gas-phase reaction ScCl₃ + CH₃SH → Sc(CH₃S)Cl₂ + HCl; ωB97X-D3(BJ); r_Sc–S (new bond in product 1): 2.34 Å; Sc-S Mayer BO (bond formed, product 1): 1.20; Hirshfeld partial charge on the Sc atom of the first product: 0.64 e; length of the new hydrogen–chlorine bond in the second reaction product: 1.28 Å; BO_Mayer(H–Cl) of the new bond in product 2: 0.99